Calculated properties

At the PBE+D3(BJ) level, hexagonal La₂O₃ (P-3m1, no. 164) (+1% (0001) biaxial strain) shows a computed smallest direct gap of 3.951 eV. As measured, La2O3 (C-form, Ia-3) has an optical gap of 5.6 eV (film, onset of strong absorption, UV absorption edge).